| crystal | case | functional | remark | result |
|---|---|---|---|---|
| amorphous In-Zn oxide (In:Zn = 1:3) | Zn atom (bonded to 4 O; 3.40 Å from the defect) at an O vacancy (charge 0; the missing O was bonded to 1 In and 3 Zn; nearest metals Zn at 1.6 Å, Zn at 1.8 Å, Zn at 1.8 Å, In at 2.6 Å and Zn at 3.1 Å) | LAK on r2SCAN geometries | such values missed their lab check; a learned potential made the glass | QCC C_Q for Zn-67 -12.9 MHz |
| EtOH adsorbed on fluorinated α-Al2O3(1-102), with 8.2 terminal F and 8.2 bridging F per nm² | coverage 0.82 per nm², intact | HSE06-D3//r2SCAN+rVV10 | not checked against measurements; the surface is metastable, as it has a lower form; a bond of the surface opens | E_slab+ads − E_slab − E_ads,free -2.22 eV |
| amorphous Al2O3 layer between (110)-oriented molybdenum electrodes with an additional 6.2 oxygen atoms per square nanometre | Mo atom (bonded to 2 O at 2.15 to 2.25 Å and 7 Mo at 2.54 to 3.12 Å; 3.0 Å from the defect's centre; in the electrode's outer plane) at La on Mo's site (0.6 Å outside the electrode's outer plane) in a stack | PBEsol ΔSCF on r2SCAN geometries | atoms' shifts narrowly missed their lab check; one small model of the interface; the stack has a lower, rebuilt form | Mo 3d5/2 BE (vs. EF, calibrated to one measured line) 228.00 eV; EB(Mo 3d) − mean EB(Mo 3d, defect-free electrode interior) -0.12 eV; molybdenum 3d chemical shift excluding final-state screening, referred to the average photoemission line inside the electrode when the defect is not present -0.05 eV; final-state contribution to the Mo 3d core-level shift relative to the mean line inside the electrode without the defect -0.07 eV |
| interphase-boundary diffusion of Pt along coincidence-matched Cu(111)/β-Si3N4(0001) | 9:1 lattice match, 0° rotation, strains of -0.3% and -0.3% in Si3N4 | DFT (r2SCAN) | this method missed its lab check; an idealized interface | migration energy of the Pt–vacancy pair on Cu sites along [-101] 1.35 eV; migration energy of the Pt–vacancy pair on Cu sites along [1-21] 1.35 eV |